Simulation summary

compound; case; method; remark; initial-state contribution to the Zn 1s binding energy shift from the average over Zn atoms in the defect-free film [eV]; ΔEB(Zn 1s, initial state) with respect to the same site in the defect-free cell [eV]
amorphous InGaZnO4 of low density (5.24 g/cm³); "Zn atom (bonded to 4 O; 3.83 Å from the defect) at an O vacancy holding one H (charge -1; as H on metal; the missing O was bonded to 2 In and 2 Zn; nearest metals Zn at 2.1 Å, In at 2.2 Å, In at 2.3 Å, Zn at 2.3 Å and Ga at 3.4 Å)"; DFT (r2SCAN); "not checked against measurements; a learned potential made the glass; it may ionize in a larger cell; metals trap two of the electrons, and in HSE06 such forms are almost never as stable as charge +1; without the cell's charged background, about 0.2 eV higher per unit of positive charge; with the core hole its sign may differ"; 0.23; 0.09